DFT results

| Crystal | Space group | Case | Functional | Remark | Solution energy E_sol (elemental solute reference) [eV] |
|---|---|---|---|---|---|
| FePd2 | I4/mmm | dilute Si solute | r2SCAN | it replaces Fe; with a chemical potential of -0.19 eV for the replaced atom | -1.46 |
| purple plague (AuAl2) | - | dilute S dopant | r2SCAN | it replaces Au; with a chemical potential of -1.45 eV for the replaced atom | -0.23 |
| alpha-Ta2C | P-3m1 | dilute Ru solute | r2SCAN | it replaces Ta; with a chemical potential of -0.64 eV for the replaced atom | 1.13 |
| TaW7 | #123 | dilute Ba dopant | r2SCAN | it replaces Ta; with a chemical potential of -0.45 eV for the replaced atom | 7.23 |
| AlB2-type tantalum diboride | #191 | dilute substitutional N on the B site | r2SCAN | with a chemical potential of -0.46 eV for the replaced atom | 3.39 |
| ZrTe (zirconium monotelluride) | #187 | dilute Al dopant | r2SCAN | it replaces Te; with a chemical potential of -1.75 eV for the replaced atom | 1.02 |
| rutile-type ruthenium(IV) oxide | - | dilute Se dopant | r2SCAN | it replaces Ru; with a chemical potential of -1.38 eV for the replaced atom | 1.27 |
| Cu2GeS3 (copper germanium sulfide) | #44 | dilute Co dopant | r2SCAN | it replaces Ge; with a chemical potential of 0.0 eV for the replaced atom | -0.25 |
| MnGa4 | #229 | dilute Ba dopant | r2SCAN | it replaces Mn; with a chemical potential of -0.7 eV for the replaced atom | 1.55 |
| hexagonal dinickel phosphide | - | dilute As dopant | r2SCAN | it replaces P; with a chemical potential of -0.6 eV for the replaced atom | 0.15 |
| Ca3Rh8B6 | #69 | dilute Al dopant | r2SCAN | it replaces B; with a chemical potential of -1.11 eV for the replaced atom | -0.68 |
| Sr3Al2Ge2 | Immm | dilute Au solute | r2SCAN | it replaces Al; with a chemical potential of -0.41 eV for the replaced atom | -1.01 |